Simulation summary

At the r2SCAN+U+rVV10 level, a (1 0 -1)-oriented surface of monoclinic NiO4Te in #14 shows a surface formation energy of 1.38 J m⁻².

According to HSE06 hybrid DFT, trigonal As2Hg in #164 has a computed E_g of 0.62 eV.

At the r2SCAN meta-GGA level, orthorhombic CoCu8Ho8Pb7 in #42 shows a volume per atom of 21.5 Å^3/atom.

At the r2SCAN meta-GGA level, a (0 1 3)-oriented surface of orthorhombic Al2Fe3Ga in #47 shows a surface formation energy of 1.83 J m⁻².

According to r2SCAN meta-GGA, V5Se8 in C2/m has an incompressibility of 64 GPa.

According to an estimate of Ce³⁺'s light (r2SCAN+U ΔSCF and a learned potential's force constants), orthorhombic Ba5Ga4Se10 in #42 has an estimated Stokes shift for trivalent cerium of 0.15 eV and a predicted full width at half maximum of each of the two Ce³⁺ emission sub-bands at 300 K of 147 meV.

At the the RPA on a reaction (on r2SCAN's orbitals) level, hexagonal CuLaSi in #194 (reaction: uptake_O2) shows a −ΔE_RPA for O2 uptake of 11.10 eV per molecule.

According to HSE06 hybrid DFT, monoclinic Mg2Na3S6Sb in #12 has a computed lowest direct bandgap of 2.13 eV.

At the r2SCAN+rVV10 level, the (11-24) surface of Ba2Ga3Ge in P-6m2 shows a work function φ of 3.13 eV.

At the r2SCAN+rVV10 level, a (0 1 0)-oriented surface of orthorhombic Al2MgN4Si in #31 shows a surface formation energy of 2.33 J m⁻².

At the r2SCAN+rVV10 level, ErO(NO3) in Aem2 (remark: 4f moments left out) shows a magnetic moment per atom of 0.00 Bohr magnetons per atom.

At the G0W0 from r2SCAN, before the exciton level, tetragonal ordered Ba0.5Sr0.5ZrO3 in #123 shows a computed E_g (G0W0, no excitonic correction) of 5.37 eV.

At the r2SCAN+D4 level, trigonal As2SbSe2Te in #164 shows a volume per atom of 26.1 Å^3/atom.

According to r2SCAN meta-GGA, triclinic Hg3Mg8ReS12 in #1 has a computed E_g of 0.87 eV.

At the r2SCAN meta-GGA level, Mg2CuAg in P4/mmm shows an incompressibility of 74 GPa.

At the HSE06 with spin-orbit coupling where it matters, averaged at 300 K, over all directions level, cubic ordered Hg0.25Cd0.75S in #215 shows an average effective mass of holes with the HSE06 hybrid functional of 0.90 mₑ.

According to QSGW, rhombohedral AsBiSe2Te in #160 has a computed E_g of 0.57 eV.

According to r2SCAN+rVV10, a (1 5 0)-oriented surface of beta-BMo has a surface formation energy of 3.39 J m⁻².

According to r2SCAN meta-GGA, tetragonal MgNiO2 in #123 has a magnetic moment per atom of 0.00 Bohr magnetons per atom.

According to HSE06, as a correction to r2SCAN+rVV10, a (11-20)-oriented surface of rhombohedral ordered Cd0.5Zn0.5Se0.5S0.5 in #160 has an ionization potential from the HSE06 hybrid functional of 6.45 eV and an electron affinity χ of the lowest-energy surface calculated with HSE06 of 4.16 eV.

According to r2SCAN meta-GGA, Hf5MoSi4 in P4/m has a mean energy for a set of vacant lattice sites of 2.62 eV.

At the the study of a defect (r2SCAN+rVV10, against HSE06's band edges) level, a silver interstitial defect in rhombohedral ordered MgTe0.5Se0.5 in #160 shows a mid-gap defect formation energy in the most favourable chemical-potential limit of 1.04 eV and an interstitial E_f at E_F = E_g/2 (elemental chemical potential) of 1.04 eV.

According to r2SCAN meta-GGA, Pd3Te8 in R-3 has a modulus of rigidity of 29 GPa and an E of 75 GPa.

At the an estimate of Ce³⁺'s light (r2SCAN+U ΔSCF and a learned potential's force constants) level, orthorhombic CdGdRbSe3 in #63 shows an estimated Stokes shift for trivalent cerium of 0.11 eV and a predicted full width at half maximum of each of the two Ce³⁺ emission sub-bands at 300 K of 128 meV.

According to r2SCAN meta-GGA, interstitial B in L12 MnNi3 in Pm-3m has a B–host binding energy for a single guest atom of 0.41 eV, a V(host + one B atom) − V(host) of 7.5 Å³ and a net spin moment change of the simulation cell after inserting one boron atom of 0.55 μB.

At the r2SCAN meta-GGA level, rock-salt CaSe shows a modulus of rigidity of 36 GPa and an E of 88 GPa.

At the r2SCAN meta-GGA level, monoclinic CuRhTe4 in #14 shows an incompressibility of 75 GPa.

At the r2SCAN meta-GGA level, monoclinic Mn5O12Si3 in #15 shows a density of 4.43 g/cm^3, an E_compound − E_competing phases of 49 meV per atom and a cohesive energy of 5.65 eV/atom.

At the the study of doping limits (r2SCAN+rVV10, against HSE06's band edges) level, rhombohedral Sb2Se2Te in #160 shows an n-type dopability limit below the conduction-band minimum (CBM) of 0.21 eV and a p-type pinning level E_pin − E_VBM of -0.26 eV.

At the r2SCAN meta-GGA level, the (01-12) surface of Co2Ga3 in P-3m1 shows a work function φ of 4.67 eV.

At the r2SCAN meta-GGA level, a (0 0 1)-oriented surface of orthorhombic Mn11Si8 in #62 shows a work function φ of 4.25 eV.

According to r2SCAN meta-GGA, a (1 5 0)-oriented surface of orthorhombic Al2InN3 in #36 has a surface formation energy of 1.97 J m⁻².